With r2SCAN+rVV10, we obtain for PH₃ on non-crystalline SiO₂ with 2.1 O–SiMe3 and 2.1 OH per nm² (coverage 0.69 per nm², intact) (remark: one small patch, and a learned potential made the glass; the surface is metastable, as it has a lower form) a min. nonbonded d(P···O), P in adsorbate, O in surface of 3.38 Å and a largest Δd(P-H) on adsorption of -0.003 Å.